| Compound | Symmetry | System | Method | Remark | Result | measured |
|---|---|---|---|---|---|---|
| Zr3PbC2 | P6_3/mmc | - | r²SCAN | - | incompressibility 148 GPa | - |
| NaTi9Ta4NS25 | P1 | - | r²SCAN | - | incompressibility 25 GPa | - |
| Hf2GeSiO8 | C2/m | - | r²SCAN | - | D_calc 7.24 g/cm³; energy relative to the most stable decomposition products 12 meV per atom; cohesive energy (E_coh) 6.79 eV atom⁻¹ | - |
| Pb2Y2O7 | Fd-3m | - | r²SCAN | - | αV/3 at 300 K (r2SCAN, full QHA) 10.1 10⁻⁶/K; proportion of the positive part of the thermal expansion coefficient α at 300 K cancelled by phonons with Grüneisen parameter γ < 0, from the r2SCAN functional 0.00 % | - |
| CsAg2I3 | P2_1 | - | r2SCAN+rVV10 | - | D_calc 5.54 g/cm³; energy relative to the most stable decomposition products 23 meV per atom; cohesive energy (E_coh) 2.68 eV atom⁻¹ | - |
| AgReO4 | I41/a | (112) surface, on: cation | r²SCAN | - | E_ads(H2O) on a metal or metalloid ion -0.71 eV; E_ads(NH3) on a metal or metalloid ion -0.88 eV; E_ads(H2O) − E_ads(NH3) on a metal or metalloid ion 0.16 eV | - |
| NiP2 | Pnnm | - | r²SCAN | - | D_calc 4.87 g/cm³; energy relative to the most stable decomposition products -57 meV per atom; cohesive energy (E_coh) 4.24 eV atom⁻¹; Fermi-level density of states 0.19 per eV per atom | NiP2 (C2/c): density 4.576 g/cm³ (x-ray) |
| LaBC7 | Cmcm | - | r²SCAN | - | mean atomic volume 11.7 Å^3/atom | - |
| SmBr2F | R3m | - | G₀W₀@r2SCAN | 4f levels left out | one-shot GW band gap 6.36 eV | - |
| BaCu2SnS4 | C2221 | - | an optimally tuned hybrid with spin-orbit coupling | - | theoretical energy gap 2.58 eV | BaCu2SnS4 (trigonal, P31): band gap 1.88 eV |
| (001)-oriented Sc9Bi5O5 surface | P-1 | - | r²SCAN | - | non-dissociative H2 adsorption energy with the r2SCAN functional -0.16 eV | - |
| BaY4Ga5 | Cmcm | - | r2SCAN+rVV10 | - | incompressibility 39 GPa | - |
| HfMn2Pt3Sb3 | Imm2 | - | r²SCAN | - | mean atomic volume 20.8 Å^3/atom | - |
| (100)-oriented CsAgTe surface | P4/nmm | atoms: as cut | r2SCAN+rVV10 | - | ionization potential (semilocal DFT) 3.71 eV; electron affinity Eea calculated with a semilocal XC functional 2.48 eV | - |
| NbMoO4 | I4_1md | - | r²SCAN | - | formation energy from the elements -2.43 eV atom⁻¹ | - |
| Tl13Sb5O2 | P2/c | - | r2SCAN+rVV10 | - | net magnetization 0.00 μ_B/atom | - |